We ran PBEsol on r2SCAN+rVV10 geometries on perovskite SrTiO3 ((111) film clamped to the lattice of LaNiO3, space group C2/m, pseudocubic axes a ≤ b ≤ c) (remark: not checked against measurements) and found that its average oxygen Born charge along a is -3.25 e, its mean O BEC along b is -3.28 e and its mean Z*_cc(O) is -3.28 e.

We ran LAK ΔSCF on r2SCAN geometries on an O atom (neighbours Zn at 1.94 Å (which has 4 O), Zn at 2.05 Å (4 O), In at 2.16 Å (6 O), In at 2.33 Å (6 O)) in amorphous InZnO_x (In/Zn = 2/1) (defect-free, melt-quenched sample 1) (remark: not checked against measurements; a learned potential made the glass) and found that its O 1s binding energy relative to the average for oxygen in the defect-free film is 0.17 eV.

When the Mo_B defect in c-BP (defect charge -1, carrier-phonon scattering not included) is calculated with r2SCAN + T-matrix and Boltzmann transport (remark: this method missed its lab check on dopants that give free carriers), the critical defect density n_c for a 10% loss of lattice thermal conductivity (LTC) at 300 K is 9.5e+17 per cm³ and the critical defect density n_c for a 50% loss of lattice thermal conductivity (LTC) at 300 K is 2.5e+19 per cm³.

We ran r2SCAN-D4/SMD//B3LYP-D4 on the aqueous cleavage of the Si-O bond of Si(OCH3)2(CH2OC(O)(C(CH3)(=CH2)))-OCH3 by OH⁻ (3 further explicit waters, etchant at 1 mol/L, associative path) (remark: this method missed its lab check) and found that its ΔG‡ at 25 °C (maximum rise in G from the reactants or any prior minimum) is 51.7 kJ/mol and its log10 of the reaction rate per bond in 1/s from the Eyring equation at 25 °C with 1 M etchant is 3.7.

When SiHMe3 adsorbed on bare monoclinic ZrO2(-111) (intact molecule, surface coverage 0.75 nm^-2) is calculated with r2SCAN+rVV10 (remark: not checked against measurements; at best metastable, as a reacted form is lower in r2SCAN+rVV10), the binding energy to the surface (negative if bound) is -0.87 eV.

We ran r²SCAN on Si substituting for W at the (112)[1-10] symmetric tilt grain boundary in C11b WSi2 (one antisite atom per 0.82 nm²) (remark: not checked against measurements) and found that its Rice-Wang strengthening energy per antisite atom (positive = strengthening, negative = embrittling), antisite atom at its most stable site on either fracture surface is -1.57 eV, its antisite-induced change in the work of separation per area, most stable site on either fracture surface is -0.31 J/m^2 and its antisite segregation energy to the free surface relative to a substitutional site in bulk WSi2, most stable site on either fracture surface (negative if bound) is -4.46 eV.

We ran ωB97M-V/C-PCM//B3LYP-D4 on the aqueous cleavage of the Ga-O bond of [Ga(OH)3-OSi(OH)3]⁻ (a cluster model of a silicate of Ga) by HCl (3 further explicit waters, etchant at 1 mol/L, its parts already together, a path on which the metal first binds the new group) (remark: this method missed its lab check; includes the metal's uptake of water; the metal may hold too few waters; forms with a further bridge, which can be much lower, were left out) and found that its relative Gibbs energy of the pre-reactive complex (25 °C, separated reactants as zero) is -46.6 kJ/mol, its Gibbs free energy of the intermediate (bond intact, new non-water ligand on the metal) relative to the separated reactants at 25 °C is -63.6 kJ/mol, its ΔG‡ of the second TS (Ga–O scission with H transfer, 25 °C) measured from the separated reactants is -24.4 kJ/mol and its relative free energy of the product complex (PC) at 25 °C, with the sum of the isolated reactants set to zero is -48.1 kJ/mol.

When CHICO(ads) → CICO(ads) + H(ads) on the Ru(0001) surface is calculated with optB88-vdW//rev-vdW-DF2 (remark: the same calculation in rev-vdW-DF2 missed its lab check; probably too high; only an estimate, as no saddle converged; further bonds break past the saddle; the top lies below the separated reactants or products), the activation energy from the adsorbed reactant is 0.89 eV and the apparent activation energy relative to the gas-phase reactant is -2.26 eV.

We ran r2SCAN+rVV10 on a surface C atom (bonded to 3 H, and to N of the adsorbate; 2.3 Å above the adsorbate-free surface's top heavy atom) beside reacted Sn(NMe2)4 (split into C7H21N3Sn (with CH3 from the slab, with no bond to the surface) and C2H6N (on Si)) on α-cristobalite SiO2(101) surface with 4.9 Si-CH3 groups per nm² (adsorption density 0.61 nm⁻²) (remark: other products may be lower) and found that its shortest C–H bond is 1.09 Å, its max. C-H bond distance is 1.10 Å and its carbon–nitrogen bond distance to the adsorbate is 1.46 Å.

We ran rev-vdW-DF2 on acac adsorbed on Rh(211) (acac: acetylacetonate) and found that its shortest O–Rh bond length between adsorbate and surface is 2.02 Å, its shortest C–Rh bond length between adsorbate and surface is 2.15 Å, its r_max(C–C), adsorbate-internal bonds is 1.51 Å and its d_max(C-O) within the adsorbate is 1.33 Å.

When an O atom (bonded to 2 In, 1 Ga and 1 Zn at 1.83 to 2.35 Å) in amorphous InGaZnO_x (In/Ga/Zn molar ratio 1/1/4) (defect-free, melt-quenched sample 2) is calculated with r²SCAN (remark: such values missed their lab check; a learned potential made the glass), the nuclear quadrupole coupling constant C_Q of ¹⁷O is -2.57 MHz and the asymmetry parameter η of the electric field gradient tensor is 0.68.

When the gas-phase dissociation SiHCl3 → SiHCl2 + Cl is calculated with PBE0-D3(BJ)//ωB97X-D3(BJ) (remark: not checked against measurements), the bond strength (BDE, 0 K) is 4.61 eV.

When atomic Br adsorbed on Si-terminated ZrSi2(021) (axes c < a < b) is calculated with detailed balance with unit sticking on rev-vdW-DF2 (remark: this method missed its lab check on binding energies), the log10 of the rate constant for desorption in s⁻¹ at 200 °C is -22.5, the log10 of the rate constant for desorption in s⁻¹ at 300 °C is -16.1 and the log10 of the rate constant for desorption in s⁻¹ at 400 °C is -11.6.

We ran r²SCAN on B on C's site at the Si core of the basal 30° Shockley partial in SiC in P63mc (4H polytype, Burgers vector 1/3⟨1-100⟩, line along ⟨11-20⟩, glide plane (0001), core structure: glide set, with its core atoms paired along the line, one defect per 12.3 Å of line) and found that its d_NN(B), bulk, q = -1 is 1.91 Å and its Lowdin charge of B, bulk defect in charge state -1 is -1.15 e.

We ran r2SCAN-D4//ωB97X-D3(BJ) on gas-phase Si(OH)2⁺ production via e⁻ + Si(OH)3 → Si(OH)2⁺ + OH + 2e⁻ (remark: not checked against measurements) and found that its E_th (thermochemical, 0 K) is 12.39 eV.

We ran r²SCAN on an O atom (bonded to 1 In, 1 Ga and 1 Zn; 2.71 Å from the defect) at an O vacancy (charge 0; the missing O was bonded to 1 In, 2 Ga and 1 Zn; nearest metals Zn at 1.5 Å, Ga at 1.7 Å, Ga at 2.3 Å, In at 2.4 Å and Ga at 3.7 Å) in a-InGaZnO4 (low density, 5.53 g/cc) (remark: not checked against measurements; a learned potential made the glass; with the core hole its sign may differ) and found that its ΔE_B(O 1s, initial state) with respect to the pristine-film O average is 0.04 eV and its O 1s binding energy shift in the initial-state approximation, relative to the same atom without the defect is 0.16 eV.

When the etch reaction Co(s) + H(Me2amd)(g) → Co(Me2amd)(g) + 0.5 H2(g) (Me2amd = N,N'-dimethylacetamidinate) of solid Co in P63/mmc is calculated with rev-vdW-DF2//r2SCAN+rVV10 (remark: only r2SCAN+rVV10 has a lab check's verdict), the energy of the overall reaction per atom removed is 3.91 eV.

When a Zn atom (bonded to 5 O; to 4 O without the defect; 3.82 Å from the defect) at an O vacancy (charge 0; the missing O was bonded to 1 In, 1 Ga and 2 Zn; nearest metals Zn at 1.7 Å, In at 1.7 Å, Ga at 2.0 Å, Zn at 2.4 Å and Zn at 3.5 Å) in amorphous InGaZnO_x (In/Ga/Zn molar ratio 2/1/3) is calculated with r²SCAN (remark: not checked against measurements; a learned potential made the glass; it may ionize in a larger cell; includes a lasting rearrangement of the glass; with the core hole its sign may differ), the ΔE_B(Zn 1s, initial state) with respect to the pristine-film Zn average is -0.45 eV and the Zn 1s binding energy shift in the initial-state approximation, relative to the same atom without the defect is -0.48 eV.

We ran r2SCAN+rVV10 on free-standing monolayer h-BN with a single B vacancy, at 2% biaxial tension (71 atoms per periodic cell of the layer) and found that its highest occupied eigenvalue aligned to the vacuum level is -6.12 eV and its LUMO energy relative to the vacuum level is -4.80 eV.

We ran RPBE at r2SCAN's lattice on the B_i defect in c-Si (charge -1, C1 but nearly Cs symmetry, local vibrational mode: the 2nd highest of 3, mainly a stretch of Si-B) and found that its harmonic wavenumber for a supercell of 64 lattice sites with single-k-point sampling is 594 cm^-1.

We ran rev-vdW-DF2 on an ordered monolayer of the sulfonic acid C10H5F17O3S (R-SO3H → RSO3* + H*, R = 1H,1H,2H,2H-perfluorodecyl, H* on a surface anion) on bare monoclinic HfO2(-111) (2.29 molecules per nm², 1 per cell) (remark: this kind of calculation missed its lab check; such tilts were far too large) and found that its cant angle of the chains from the surface normal is 53 deg.

When hexagonal GaN in P63mc, #186 (wurtzite phase, tensile loading in the [0001] direction under 8 GPa constant confining pressure, remaining stresses relaxed, stress and strain measured from the hydrostatically compressed state) is calculated with PBEsol (remark: not checked against measurements), the ideal tensile strength σ_ideal at the first Cauchy stress maximum is 43.8 GPa and the ε_eng at peak tensile stress is 16.3 %.

We ran HSE06 on the in-layer H interstitial defect in free-standing ML 2H-WSe2 (remark: such sites, shapes and spins missed their lab check) and found that its M_tot (spin only, q = -1) is 2 μ_B, its minimum H–W distance for defect charge -1 is 1.74 Å and its Bader charge on H (q = -1) is -0.25 e.

When one Kr atom in amorphous SiO2 containing one OH for every six silicon atoms (simulated as Si36O75H6) is calculated with r2SCAN+rVV10 (remark: not checked against measurements; the glass is a bond-switching model), the median activation energy of permeability for 5 model cells (peak of the lowest-barrier path across the glass, gas-phase reference) is 1.34 eV, the activation energy for permeation with ZPE correction (peak of the most favourable route through the glass, measured from the free gas, median across 5 cells) is 1.35 eV, the median E_a for diffusion (highest transition state on the easiest route through the glass vs. the most stable site, n = 5 cells) is 1.67 eV and the E_diff incl. ZPE (top of easiest path through the glass vs. lowest site, median of 5 cells) is 1.68 eV.

When the O_As defect in zinc-blende GaAs (0 charge state, S = 1/2, near-C3v symmetry) is calculated with r2SCAN on HSE06 geometries (remark: this charge is never the stable one), the total spin population on the As atoms is 0.32 electrons, the total spin population on the Ga atoms is 0.59 electrons and the total spin population on the O atoms is 0.09 electrons.

We ran PBE0-D3(BJ) on r2SCAN+rVV10 geometries on the reaction Se-Se + HF → Se-F + H-Se of one molecule with one Se-Se bond in GeSe2 (amorphous) (at one 2.41 Å bond picked for a low transition state and for a low product, with the attacked Se bonded to 1 Ge and 1 Se, and the leaving Se to 1 Ge and 1 Se at an angle of 86° to the bond) (remark: not checked against measurements; a learned potential made the glass) and found that its initial-state energy (molecule next to the bond) referenced to the free gas and the bare glass is -0.49 eV.

We ran ωB97M-V//ωB97X-D3(BJ) on gaseous LaCl2I (name: dichloroiodolanthanum) (remark: not checked against measurements) and found that its adiabatic ionization energy is 9.07 eV and its adiabatic electron affinity E_ea is 1.57 eV.

We ran rev-vdW-DF2 on the reaction cyclo[CCCHCHCH]* → CHCHCHCC* on Ni/Si-terminated NiSi(111) precovered with 13.0 Si per nm² (1.16 nm² cell) (remark: the surface itself rearranges) and found that its C–C distance at the transition state (breaking bond) is 2.16 Å, its modulus of the imaginary harmonic frequency of the transition structure on a rigid slab is 449 cm^-1, its net QTAIM charge on the adsorbate in the transition state is -2.65 e and its ZPE correction to the forward barrier is -0.10 eV.

We ran ωB97M-V without VV10//ωB97X-D3(BJ) on gaseous TaCl3(OH) (name: trichloro(hydroxo)tantalum) (remark: not checked against measurements) and found that its orientationally averaged static electronic polarizability is 13.3 Å³.

When an O atom (bonded to 1 In, 1 Ga and 1 Zn; 3.71 Å from the defect) at interstitial H (charge -1; as a hydroxyl; nearest metals Ga at 2.4 Å, Ga at 2.5 Å, In at 2.6 Å, Zn at 3.0 Å and In at 3.1 Å) in amorphous InGaZnO_x (In/Ga/Zn molar ratio 5/1/3) is calculated with LAK on r2SCAN geometries (remark: such values missed their lab check; a learned potential made the glass; it may ionize in a larger cell; metals trap two of the electrons, and in HSE06 such forms are almost never as stable as charge +1; includes a lasting rearrangement of the glass), the nuclear quadrupole coupling constant C_Q of ¹⁷O is 3.90 MHz.

We ran PBEsol on hexagonal WC in P-6m2, #187 (WC-type, uniaxial tension along [2-1-10], other stress components relaxed) and found that its tensile Cauchy stress σ at a strain of 1% is 6.10 GPa, its tensile Cauchy stress σ at a strain of 2.5% is 14.6 GPa, its tensile Cauchy stress σ at a strain of 5% is 26.8 GPa, its tensile Cauchy stress σ at a strain of 7.5% is 37.2 GPa, its tensile Cauchy stress σ at a strain of 10% is 46.0 GPa and its tensile Cauchy stress σ at a strain of 12.5% is 52.9 GPa.

When NiAl in Pm-3m (0.2 at.% excess Ni) is calculated with r2SCAN + dilute-defect thermodynamics (remark: this method missed its lab check on diffusion in compounds; a lower path may exist), the Q_2V,eff at 300 °C (E_f,2V + E_m,2V) is 3.44 eV and the Q_eff (300 °C, Al interstitial, formation + migration) is 6.37 eV.